Calculations on the reaction [C4H9S]* + Ru(tmm)(CO)3 → [C4H9S]Ru(tmm)(CO)2* + CO (Ru(tmm)(CO)3 = tricarbonyl(trimethylenemethane)ruthenium) at a full inhibitor layer of butanethiol (bound by BuSH + F* → C4H9S* + HF; 4.2 per nm²) on amorphous HfO2 with 6.7 F per nm² (1.19 nm² cell) with ωB97M-V//r²SCAN+rVV10 (remark: not checked against measurements; an unconfirmed saddle; one patch of a glass that a learned potential made; the slab has a lower form) yield an ETS relative to the separated reactants of 1.37 eV and an activation barrier from the adsorbed state of 2.13 eV. Calculations on the reaction [C6H5N]H* + TiBr4 → [C6H5N]TiBr3* + HBr at a full inhibitor layer of aniline (bound by aniline → C6H6N* + ½ H2; 4.5 per nm²), less one molecule per cell, on clean TiN(100) (1.78 nm² supercell) with rev-vdW-DF2//r²SCAN+rVV10 (remark: not checked against measurements) yield a ΔE, separated reactants → separated products of -0.61 eV. Calculations on the reaction [C8H18O3P]* + MoCl5 → Cl* + [C8H18O3P]MoCl4* at a full inhibitor layer of octylphosphonic acid (bound by OctPO3H2 → PC8H18O3* + ½ H2; 5.4 per nm²), less one molecule per cell, on bare W(110) (1.48 nm² cell, gas at 10 Pa) with transition-state theory on optB88-vdW//r²SCAN+rVV10 (remark: not checked against measurements; from a constrained structure, not a true saddle; the adsorbed precursor is ionized, so this holds only at about one per cell; the reference layer relaxed to a lower form; with estimated vibrations) yield a log10 of the forward rate constant from the adsorbed state (s⁻¹) at 400 °C of 11.2 and a log₁₀ of the forward reaction rate per surface site (s⁻¹) at 400 °C, back reaction ignored of 4.1. Calculations on the reaction O-H* + Ru(acac)3 → O-Ru(acac)2* + Hacac (Ru(acac)3 = tris(acetylacetonato)ruthenium) at a full inhibitor layer of (dimethylamino)trimethylsilane (bound by SiMe3(NMe2) + H* → SiC3H9* + C2H7N; 0.7 per nm²) on methylated amorphous SiO2 with 2.8 Si-CH3/nm² and 1.4 OH/nm² (model of SiOCH) (1.45 nm² supercell, gas pressure 10 Pa) with transition-state theory on r²SCAN+rVV10 (remark: not checked against measurements; an unconfirmed saddle; one patch of a glass that a learned potential made; the slab may have a lower form; with estimated vibrations) yield a log10 of the reactive sticking coefficient at 250 °C of -15.9. Calculations on the reaction CH3S* + H2 → MeSH + H* at a full inhibitor layer of methanethiol (bound by MeSH → CH3S* + ½ H2; 6.3 per nm²) on clean Ru(0001) (1.57 nm² supercell, gas pressure 10 Pa) with transition-state theory on optB88-vdW//r²SCAN+rVV10 (remark: r2SCAN+rVV10 missed its lab check on layers' densities and losses) yield an Arrhenius activation energy of the reaction from the adsorbed state at 250 °C of 0.83 eV, a log10 of the forward rate constant from the adsorbed state (s⁻¹) at 250 °C of 4.6, a common logarithm of the rate coefficient for the reverse process (per second) at 250 °C of 12.2, an EA (Arrhenius) for volatile product desorption at 250 °C of 0.85 eV, a log10(k_des/s⁻¹) of the gaseous product at 250 °C of 9.0 and a log10 of the reactive sticking coefficient at 250 °C of -13.2. Calculations on the reaction Ru(tmm)(CO)3 → RuC6H6O2* + CO* (Ru(tmm)(CO)3 = tricarbonyl(trimethylenemethane)ruthenium) on molybdenum (110) surface with an ordered (2×1) oxygen adlayer in three-fold hollows at half-monolayer coverage (1.12 nm² supercell) with RPBE//r²SCAN+rVV10 (remark: r2SCAN+rVV10 missed its lab check on barriers) yield an ETS relative to the separated reactants of 1.65 eV. Calculations on bis(ethylcyclopentadienyl)ruthenium adsorbed on a full inhibitor layer of 1,2,4-triazole (bound by triazole → C2H2N3* + ½ H2; 5.4 per nm²), less one molecule per cell, on clean Cu(111) (1.48 nm² supercell) with optB88-vdW//r²SCAN+rVV10 (remark: not checked against measurements) yield a ΔE_ads for the molecularly adsorbed state (negative = stable) of -0.94 eV. With r²SCAN+rVV10, we obtain for the reaction MoOF3* + H2 → MoHOF2* + HF on AlN(0001), with NH2 on three in four of the top Al atoms and NH3 on the rest, carrying the product of N-H* + MoOF4 → N-MoOF3* + HF (1.00 nm² cell) (remark: the polar slab has an unscreened field; the precursor's own reaction is doubtful; the reference surface relaxed to a lower form) a net Bader charge of the reacting Mo atom at the TS of 2.60 e and a net Bader charge of the reacting F atom at the TS of -0.75 e. Calculations on Mo(CO)6 adsorbed on a full inhibitor layer of octylphosphonic acid (bound by OctPO3H2 → OctPO3H2*; 4.5 per nm²), less one molecule per cell, on amorphous Al2O3 with 7.2 OH per nm² (1.11 nm² cell, gas at 10 Pa) with transition-state theory on r²SCAN+rVV10 (remark: not checked against measurements; one patch of a glass that a learned potential made; the reference layer relaxed to a lower form; the slab has a lower form; with estimated vibrations) yield a log10 of the equilibrium fractional coverage of the molecular (non-dissociated) precursor state at 250 °C, ignoring its reactions of -7.5. With r²SCAN+rVV10, we obtain for the reaction N-H* + MoCp2H2 → N-MoH(C5H5)2* + H2 (MoCp2H2 = bis(cyclopentadienyl)dihydridomolybdenum) at a full inhibitor layer of acetic acid (bound by AcOH + NH2* → C2H3O2* + NH3; 4.3 per nm²) on amorphous Si3N4 with 4.3 NH2 and 4.3 NH per nm² (1.16 nm² cell) (remark: a spectator ligand has slipped on or left its metal; an unconfirmed saddle; one patch of a glass that a learned potential made; the slab has a lower form) a net Bader charge of the reacting N atom at the TS of -2.07 e and a net Bader charge of the reacting Mo atom at the TS of 1.53 e.